With GGA-PBEsol, we obtain for Ag6MgZn (P4/mmm) a formation energy from the elements of -0.11 eV atom⁻¹.
With PET-OMat-S (machine-learned potential), we obtain for C6NbTa2W3 (Cm) (remark: without LO-TO splitting) a maximum zone-center phonon frequency (no LO-TO splitting) of 628 cm^-1.
Calculations on GeMgO6Sn2 (R3) with rev-vdW-DF2 yield a hole effective mass mh* harmonically averaged over directions of 1.987 m_0.
Calculations on Co3Fe3Ni4 (P4mm) (-1% uniaxial deformation along [001]) with GGA-PBE yield an average volume per atom of 11.1 Å3/atom.
Calculations on Cr2HfN4Zr (P2/m) (using the Cr2HfTiN4 cell parameters) with GGA-PBE yield a density of states within about 0.2 eV of the Fermi energy of 0.214 states/eV per atom, a degree of spin polarisation around EF of -84.06 % and a maximum local spin moment of 2.146 μB.
Calculations on AlIn2N5Sc2 (R3m) with GGA-PBEsol yield a hole effective mass mh* harmonically averaged over directions of 0.563 m_0.
Calculations on ZrAg5Sn2 (Pmm2) (+2% biaxial strain in the (100) plane) with r²SCAN yield a density of states within about 0.2 eV of the Fermi energy of 0.410 states/eV per atom, a strain energy of 5.934 meV per atom and a mean in-plane stress (negative in compression) of 2.387 GPa.
Calculations on AlAs2In3P2 (Pmm2) (-3% isotropic strain within the (001) plane) with GGA-PBE yield a unit-cell parameter a of 4.072 Å, a lattice parameter b of 4.087 Å, a lattice constant c of 12.29 Å, a theoretical density of 4.736 g/cc, an average distance from each atom to its closest neighbor of 2.520 Å and a shortest In nearest-neighbour distance of 2.556 Å.
With DFT-LDA, we obtain for S3SeZr2 (P3m1) a wavenumber of the lowest-lying optical phonon at the Brillouin zone centre (negative if imaginary) of 32.62 cm^-1.
Calculations on CuF2Li (P4/mmm) with PBE+D3(BJ) yield a formation energy from the elements of -1.79 eV atom⁻¹.
With DFT-LDA, we obtain for Al2AsSb (R3m) (+3% uniaxial deformation along [11-20]) a wavenumber of the lowest-lying optical phonon at the Brillouin zone centre (negative if imaginary) of 57.84 cm^-1.
Calculations on Ga2NbNi9 (P4/mmm) ((001) biaxial strain, ε∥ = +2%, ε⊥ = 0) with LAK (remark: doubtful: the average over energy may be far from the value at the Fermi level itself, and can even change the other way) yield a density of states within about 0.4 eV of the Fermi energy of 0.543 states/eV per atom.
With GGA-PBE, we obtain for CuOSSb (R3m) a compression modulus of 71 GPa.
Calculations on GeSi4Sn (Imm2) (-0.75% isotropic strain within the (001) plane) with GGA-PBEsol yield a wavenumber of the lowest-lying optical phonon at the Brillouin zone centre (negative if imaginary) of 69.91 cm^-1.
With PBE+D3, we obtain for half-Heusler CdLiP an average volume per atom of 18.4 Å3/atom.
Calculations on 2H-gallium antimonide with GGA-PBE yield a compression modulus of 45 GPa. As measured, GaSb (4-coordinated, F-43m) has a bulk modulus of 56.1 GPa.